Calculated properties

When a recoil event initiated on the nitrogen sublattice of boron nitride (space group F-43m) (bonded to 4 B, 184-atom cell at 0 K, kicked along [-0.2 -1 -0.57], 29° from pointing at a bonded neighbour, on a line that passes 0.8 Å from the B atom 1.4 Å ahead, one trajectory after a recoil of 35.7 eV) is calculated with RPBE on r²SCAN geometries (remark: not checked against measurements), the potential energy over the perfect crystal's (at the trajectory's highest frame) is 28.49 eV.

When a surface Zn atom (bonded to 3 O, and to N of the adsorbate; 0.3 Å above the adsorbate-free surface's top heavy atom) beside the adsorbed product of the step SiH2(NEt2)2 → SiH2(NEt2)* + NEt2* on clean wurtzite ZnO(10-10) (coverage 0.75 per nm²) is calculated with r²SCAN ΔSCF on r²SCAN+rVV10 geometries (remark: its lab check passed, but had no case like this; its calibration, in a metal, may not carry over; the product may have lower forms), the core-level Zn 2p3/2 binding energy (from the vacuum level of the adsorbate-free surface, calibrated to one measured line) is 1027.02 eV.

When Zn migration by the vacancy mechanism in ZrB2 (space group P6/mmm) (on Zr's site, paired with a vacancy of Zr) is calculated with r²SCAN (remark: not checked against measurements; activation energies built on it missed their lab check), the migration barrier (within the (001) plane) is 4.42 eV, the upper bound on the migration barrier (in all three dimensions) is 8.23 eV and the top of the highest hop in which the guest moves (above the lowest guest-vacancy pair) is 0.02 eV.

We ran PBEsol on HSE06 geometries on Cu(Ge) in tetragonal germanium(IV) oxide (charge 0, spin 3/2, about Cs symmetry, nucleus: O with 2 Ge at 1.82 to 1.87 Å and 1 Cu at 1.94 Å, 1.94 Å from the atom with the most spin) (remark: not a gapped ground state in this method) and found that its isotropic ¹⁷O hyperfine coupling a is -20.3 MHz, its axial ¹⁷O hyperfine coupling b (A∥ = a + 2b) is -6.98 MHz, its quadrupole coupling eQVzz/h of ¹⁷O is 7.60 MHz and its net spin on the atom (in its Voronoi cell) is 0.167 electrons.

We ran PBEsol ΔSCF on r²SCAN+rVV10 geometries on a C atom (in C2H6Al; bonded to 3 H and Al; one of 2 alike) of the adsorbed product of the step AlMe3 → AlMe2* + Me* on uncovered (111) face of gold (coverage 0.86 per nm²) (remark: not checked against measurements; the real surface's full reconstruction is left out; the product may have lower forms) and found that its core-level C 1s binding-energy shift (relative to C bonded to 3 H and Al in gaseous AlMe3, after adding the adsorbate-free surface's work function) is -1.44 eV.

We ran ωB97M-V/SMD//B3LYP-D4 with no outer waters on the aqueous conversion of [WO2(C2H2O3)(OH)2]²⁻ (distorted octahedral, singlet, ligand bound by 1 alcohol O and 1 carboxyl O) to [WO3(C2H2O3)(H2O)]²⁻ (octahedral, singlet, ligand bound by 1 alcohol O and 1 carboxyl O) (balanced by liquid water; ligand, in any protonation state: glycolate) (remark: not checked against measurements) and found that its standard Gibbs energy change at 25 °C is 7.6 kJ/mol.

We ran r²SCAN ΔSCF on the O atom (of those within 4 Å) whose 1s level changes most at an O vacancy (charge +2) in amorphous In-Ga-Zn-O (In:Ga:Zn = 10:1:1) (remark: not checked against measurements; a learned potential made the glass; without the cell's charged background, about 0.2 eV higher per unit of positive charge; some sites aren't minima in HSE06; some sites include a lasting rearrangement of the glass) and found that its core-level O 1s binding-energy shift (relative to its element's mean in the defect-free film, mean over the 10 sites where it's bonded to 4 In) is 0.28 eV.

When an O atom (bonded to 1 In, 1 Ga and 1 Zn; 3.91 Å from the defect) at interstitial H (charge -1; as a hydroxyl; nearest metals Ga at 2.5 Å, In at 2.6 Å, Zn at 2.6 Å, Zn at 3.0 Å and In at 3.1 Å) in amorphous In-Ga-Zn-O (In:Ga:Zn = 3:2:1) is calculated with r²SCAN (remark: not checked against measurements; a learned potential made the glass; it may ionize in a larger cell; metals trap two of the electrons, and in HSE06 such forms are almost never as stable as charge +1; includes a lasting rearrangement of the glass; without the cell's charged background, about 0.2 eV higher per unit of positive charge; with the core hole its sign may differ), the initial-state O 1s binding-energy shift (relative to its element's mean in the defect-free film) is 0.26 eV and the initial-state O 1s binding-energy shift (relative to the same atom without the defect) is 0.08 eV.

We ran r²SCAN on an O atom (of a hydroxyl; neighbours Zn at 2.02 Å (which has 4 O), Zn at 2.11 Å (5 O), Ga at 2.23 Å (4 O); H at 0.967 Å; 0.97 Å from the defect) at interstitial H (charge -1; as a hydroxyl; nearest metals Ga at 2.5 Å, Zn at 2.5 Å, Zn at 2.5 Å, Ga at 3.0 Å and Ga at 3.0 Å) in amorphous gallium-zinc oxide (2:1 Ga:Zn) (remark: such values missed their lab check; a learned potential made the glass; metals trap two of the electrons; includes a lasting rearrangement of the glass) and found that its quadrupole coupling C_Q of ¹⁷O is -6.98 MHz and its field-gradient asymmetry η is 0.57.

We ran LAK on r²SCAN geometries on Nb:MgZnO2 (Pmc2₁) at [Nb] = 6.6×10²⁰ cm⁻³, i.e. 3.12% of the Zn sites (ordered alloy, periodic array of neutral dopants, at the undoped r2SCAN lattice, no spin-orbit coupling) (remark: not checked against measurements) and found that its magnetic moment per dopant is 2.01 μB, its magnetic moment on Nb is 1.50 μB and its magnetic moment on Nb's neighbors is 0.13 μB.

When brittle cleavage on a (111) plane containing an interstitial fluorine layer in elemental rhodium (space group Fm-3m) (4.0 F per nm² or 1 per 4 primitive cells of the plane, neutral cell, cut between atomic planes 2.19 Å apart) is calculated with r²SCAN (remark: r2SCAN probably overstates the clean faces' magnetism), the rigid separation energy (at a rigid opening of 0.25 Å) is 0.251 J/m², the rigid separation energy (at a rigid opening of 0.38 Å) is 0.475 J/m², the rigid separation energy (at a rigid opening of 0.45 Å) is 0.598 J/m², the rigid separation energy (at a rigid opening of 0.65 Å) is 0.922 J/m², the rigid separation energy (at a rigid opening of 0.9 Å) is 1.253 J/m² and the rigid separation energy (at a rigid opening of 1.4 Å) is 1.690 J/m².

We ran r²SCAN-D4/SMD//B3LYP-D4 on silicon oxidation by aqueous H2O2 in the cluster approximation (Si-Si bond of SiF3-SiH2OH) (3 further explicit waters, etchant at 1 mol/L, multistep oxidation) (remark: this method missed its lab check; the change with temperature is unreliable) and found that its log10 of the Eyring rate per bond in s⁻¹ (80 °C, 1 mol/L of etchant) is 7.7.

We ran LC-ωPBE-D3(BJ)/SMD//B3LYP-D4 on the oxidative attack of aqueous H2O2, together with HF, on the Ge–Si bond of the SiGe model cluster GeH(OH)2-SiH3 (3 further explicit waters, etchant at 1 mol/L, its parts already together, multistep oxidation) (remark: this method missed its lab check; no saddle was found, so a constrained structure stands in for it) and found that its Gibbs energy of the second transition state relative to the separated reactants (Si-O forms, 25 °C) is 35.7 kJ/mol and its Gibbs energy of the fourth transition state relative to the separated reactants (Si-F breaks, 25 °C) is 55.1 kJ/mol.

When the etch step (*N)GeF3 + HF(g) → *NH + GeF4(g) (HF breaking the last Ge-N back bond; once the site has reacted with 2 HF; Ge in place of the reacting Si atom; the site also has a dative bond to *NH; the site also has a dative bond to *NH2) on (0001)-oriented β-Si3N4 covered by NH2 and NH species at respective areal densities of 6.0 and 6.0 per nm² (1.50 nm² cell) is calculated with rev-vdW-DF2//r²SCAN+rVV10 (remark: not checked against measurements; other bonds change too; the by-product is still bonded; the reference surface relaxed to a lower form), the reaction energy (from the separated reactants to the adsorbed products, before desorption) is -0.83 eV and the desorption energy of the gaseous product is 1.39 eV.

We ran r²SCAN on indium metal (space group I4/mmm) (body-centred tetragonal structure, in shear on (011) along [100], other stresses relaxed) (remark: in r2SCAN the structure is unstable, or nearly so, even before it's strained) and found that its distance between the In-In neighbours that the load stretches most (at 7.4% shear strain) is 3.570 Å.

When WC (space group P-6m2) (WC-type structure, in hydrostatic tension) is calculated with r²SCAN, the stiffness of the softest long-wavelength acoustic wave (at 8% mean linear strain) is 125.6 GPa and the stiffness of the softest long-wavelength acoustic wave (at 10% mean linear strain) is 91.6 GPa.

When the gas-phase reaction CoCp2 + Si(OCH3)(OSiH3)3 → Co(CH3O)Cp + Si(OSiH3)3(cyclo[CHCHCHCHCH]) (second reactant: a molecular model of a methoxy group; surface modeled: silica) is calculated with ωB97X-D3(BJ) (remark: another of the model's groups binds in the highest saddle, which may lie too low; spin-contaminated), the transition-state entropy at 298 K and 1 bar (relative to the separated reactants, doublet path, step 2 of 2) is -251.6 J/(mol K) and the zero-point contribution to the transition-state enthalpy (relative to the separated reactants, doublet path, step 2 of 2) is 8.3 kJ/mol.

We ran transition-state theory on RPBE//r²SCAN+rVV10 on the reaction WCl5 → WCl4* + Cl* (dissociative adsorption) on bare W(110) (1.13 nm² cell) (remark: r2SCAN+rVV10 missed its lab check on barriers; a barrierless path may exist; a lower path may exist) and found that its log10 of the rate constant of crossing the barrier in s⁻¹ (from the adsorbed state, 100 °C) is 7.3, its log10 of the rate constant of crossing the barrier in s⁻¹ (from the adsorbed state, 200 °C) is 8.4, its log10 of the rate constant of crossing the barrier in s⁻¹ (from the adsorbed state, 300 °C) is 9.1 and its log10 of the rate constant of crossing the barrier in s⁻¹ (from the adsorbed state, 400 °C) is 9.6.

We ran LAK with a full core hole on r²SCAN geometries on an O atom (neighbours Ga at 1.83 Å (which has 4 O), Ga at 1.93 Å (5 O), In at 2.11 Å (5 O)) in amorphous indium-gallium oxide (1:2 In:Ga) (defect-free, quenched sample 7, 1 eV broadening, energy scale calibrated to ZnO's measured peak) (remark: not checked against measurements; a learned potential made the glass) and found that its peak cross-section of the O K-edge absorption (1st of 4 peaks) is 1.15 Mb, its peak cross-section of the O K-edge absorption (2nd of 4 peaks) is 0.74 Mb, its peak cross-section of the O K-edge absorption (3rd of 4 peaks) is 0.77 Mb and its peak cross-section of the O K-edge absorption (4th of 4 peaks) is 0.45 Mb.

When the reaction Ti(CH3)Cl3* + Al* → Ti(CH3)Cl2* + AlCl* on Al-terminated Al3Ti(110) precovered with 17.1 Al per nm² (1.4 nm² cell) is calculated with RPBE//rev-vdW-DF2 (remark: the surface itself rearranges; the layer rearranges into a higher form than its reference, and a lower one may exist; the program warned about an electronic state; the barrier may be too low, as DFT didn't follow the whole path; DFT didn't follow the whole path; the top lies below the separated reactants or products), the activation barrier from the separately adsorbed reactants is -0.11 eV.

We ran collision-limit rate theory on CCSD(T)//ωB97X-D3(BJ) on the protonolysis reaction MoH2Cl2(g) + H2(g) → MoH3Cl(g) + HCl(g) (remark: the same calculation in ωB97M-V missed its lab check on rates; no saddle was found, and the real rate may be far lower) and found that its log10 of an upper bound on the rate constant in cm³ molecule⁻¹ s⁻¹ (100 °C, high-pressure limit) is -28.6, its log10 of an upper bound on the rate constant in cm³ molecule⁻¹ s⁻¹ (200 °C, high-pressure limit) is -24.3, its log10 of an upper bound on the rate constant in cm³ molecule⁻¹ s⁻¹ (300 °C, high-pressure limit) is -21.5 and its log10 of an upper bound on the rate constant in cm³ molecule⁻¹ s⁻¹ (400 °C, high-pressure limit) is -19.6.

When an O atom (of a hydroxyl; neighbours Ga at 1.99 Å (which has 6 O), In at 2.21 Å (5 O), In at 2.51 Å (6 O); H at 0.982 Å; 0.98 Å from the defect) at interstitial H (charge +1; as a hydroxyl; nearest metals Ga at 2.4 Å, In at 2.6 Å, In at 2.7 Å, Zn at 2.8 Å and In at 3.0 Å) in amorphous In-Ga-Zn-O (In:Ga:Zn = 3:1:1) (1 eV broadening, energy scale calibrated to ZnO's measured peak) is calculated with r²SCAN with a full core hole (remark: not checked against measurements; a learned potential made the glass), the peak cross-section of the O K-edge absorption (1st of 2 peaks) is 1.29 Mb and the peak cross-section of the O K-edge absorption (2nd of 2 peaks) is 0.98 Mb.

When Zn0.67Mg0.33O in the flat-layer P6_3/mmc-type hexagonal structure (planarity imposed), cation sites 4.17% occupied by Ga and 2.08% vacant for charge neutrality (stress-free, one quasi-random Zn29Mg16Ga2O48 cell) is calculated with r²SCAN+rVV10 (remark: not checked against measurements), the energy relative to the wurtzite phase is 24.8 meV per formula unit.

When Co at the coincidence interface of Ir(111) with bcc Ta(110) (substituting for Ir 1.2 Å from the interface plane, one solute atom per 0.77 nm², matched at 6:5 surface cells, rotated by 19.5°, Ta strained by 0.8% and -1.3%) is calculated with r²SCAN (remark: not checked against measurements; an idealized interface, with no sites tried inside the Ta), the segregation energy from a substitutional site in bulk Ir (negative if bound) is 0.14 eV.